a learned potential, at 300 K with vibrations, on a structure that the potential relaxed and DFT didn't predicts that Ni₃CoO₄ [I4/mmm, tetragonal] has a V(300 K) from an ML potential including phonons of 9.27 Å³ per atom.

a learned potential, at 300 K with vibrations, on a structure that the potential relaxed and DFT didn't gives Y₂Rh₃AuHg₂ [Pmmm, orthorhombic] a V(300 K) from an ML potential including phonons of 18.09 Å³ per atom.